Compound	Case	Functional	Remark	Result
H/Si(001)-(2×1) with unrebonded SB-type steps	reaction Ge2H6(g) + H* → GeH3* + GeH4(g) (exchange with a surface group; the molecule's Ge atom gives one of its own H atoms to the leaving group, and takes the surface's) at a surface Si atom at a step's edge, cell cross-section 4.73 nm² parallel to the surface	RPBE//r²SCAN+rVV10	not checked against measurements	highest minimum-to-saddle barrier 1.63 eV; transition state energy with respect to the isolated reactants 1.86 eV; barrier of the reverse reaction, largest rise from a local minimum to a saddle point 1.37 eV
bare siloxane-reconstructed α-quartz SiO2(0001)	etch step (*O)SiF3 + Cl2(g) → *OCl + SiClF3(g) (Cl2 breaking the last Si-O back bond; once the site has reacted with 3 HF), computational cell spanning 1.44 nm² in the surface plane	rev-vdW-DF2//r²SCAN+rVV10	r2SCAN+rVV10 missed its lab check on barriers; a lower path may exist	E(TS) − E(adsorbed reactants) 2.49 eV; barrier height relative to the separated reactants 2.27 eV; backward activation energy E_a,b (adsorbed products as reference) 1.24 eV; maximum energy increase from any state to any later state along the reaction path, counting desorption 2.49 eV